Computed values

organosilicate glass (SiCOH) with one methyl group to three Si (modelled as Si30C10O55H30), reaction Si-O + H2S → Si-SH + H-O of one molecule with one Si-O bond, at one 1.62 Å bond picked for a low transition state, with the attacked Si bonded to 4 O, and the leaving O to 2 Si at an angle of 122° to the bond, at the transition state
functional: r2SCAN+rVV10
remark: the glass is a bond-switching model
Bader charge of the attacked Si: 3.16 e
Bader charge of the leaving O: -1.54 e
Bader charge of the molecule's S: -0.42 e
Bader charge of the transferred H: 0.43 e

borophosphosilicate glass with three B and two P to 14 Si (modelled as Si28B6P4O75), reaction Si-O + HCl → Si-Cl + H-O of one molecule with one Si-O bond, at one 1.6 Å bond picked as typical, with the attacked Si bonded to 4 O, and the leaving O to 2 Si at an angle of 138° to the bond, before the molecule comes
functional: r2SCAN+rVV10
remark: the glass is a bond-switching model
Bader charge of the attacked Si: 3.26 e
Bader charge of the leaving O: -1.63 e

La2Si2O7 in the amorphous state, reaction Si-O + H2 → Si-H + H-O of one molecule with one Si-O bond, at one 1.64 Å bond picked for a low product, with the attacked Si bonded to 4 O, and the leaving O to 1 Si and 2 La at angles of 96° and 108° to the bond, at the transition state
functional: r2SCAN+rVV10
remark: a learned potential made the glass; other bonds change too; the highest of 3 saddles; a higher saddle may lie on the way
Bader charge of the attacked Si: 3.20 e
Bader charge of the leaving O: -1.45 e
Bader charge of the molecule's attacking H: -0.53 e
Bader charge of the transferred H: 0.46 e

hydrogenated amorphous silicon carbide (a-SiC:H, 42 at.% H, Si40C44H60 cell), reaction Si-C + H2S → Si-SH + H-C of one molecule with one Si-C bond, one representative 1.88 Å bond, the attacked silicon having 4 C neighbours and the leaving C having 2 H and 2 Si neighbours at 107°, 108° and 111° from the bond, at the transition state
functional: r2SCAN+rVV10
remark: the glass is a bond-switching model
Bader charge of the attacked Si: 2.54 e
Bader charge of the leaving C: -0.73 e
Bader charge of the molecule's S: -0.45 e
Bader charge of the transferred H: -0.16 e

MgSiO3 in the amorphous state, reaction Si-O + H2 → Si-H + H-O of one molecule with one Si-O bond, at the barrier top, for a typical 1.68 Å bond whose attacked Si has 4 O neighbours and whose leaving O has 2 Si and 1 Mg neighbours at 90° and 154° to the bond
functional: r2SCAN+rVV10
remark: a learned potential made the glass
Bader charge of the attacked Si: 3.18 e
Bader charge of the leaving O: -1.55 e
Bader charge of the molecule's attacking H: -0.32 e
Bader charge of the transferred H: 0.25 e

Zn2SiO4 in the amorphous state, reaction Si-O + H2 → Si-H + H-O of one molecule with one Si-O bond, at one Si–O bond, 1.6 Å long, picked to give a low transition state, the attacked Si bound to 4 O and the leaving O bound to 1 Si and 1 Zn at 109° to the bond, taken at the TS
functional: r2SCAN+rVV10
remark: a learned potential made the glass; reducing the cations instead may be far more favourable; the highest of 2 saddles; a higher saddle may lie on the way
Bader charge of the attacked Si: 3.12 e
Bader charge of the leaving O: -1.44 e
Bader charge of the molecule's attacking H: -0.57 e
Bader charge of the transferred H: 0.66 e

SiO2 (amorphous, densified), reaction Si-O + H2 → Si-H + H-O of one molecule with one Si-O bond, in the transition-state structure for one 1.65 Å bond of the attacked SiO4 unit, selected for a low-energy TS, the leaving O bridging 2 Si at an angle of 123°
functional: r2SCAN+rVV10
remark: the glass is a bond-switching model
Bader charge of the attacked Si: 3.22 e
Bader charge of the leaving O: -1.54 e
Bader charge of the molecule's attacking H: -0.52 e
Bader charge of the transferred H: 0.48 e

amorphous organosilicate dielectric (SiCOH) with a CH2 bridge fraction of 0.25 (model composition Si32C16O48H32), reaction Si-O + CH3OH → Si-OCH3 + H-O of one molecule with one Si-O bond, product, one typical site with d(Si–O) = 1.62 Å and ∠Si–O–Si = 133° before reaction, attacked Si bound to 3 O + 1 C, leaving O to 2 Si
functional: r2SCAN+rVV10
remark: the glass is a bond-switching model
Bader charge of the attacked Si: 3.13 e
Bader charge of the leaving O: -1.46 e
Bader charge of the molecule's O: -1.40 e
Bader charge of the transferred H: 0.64 e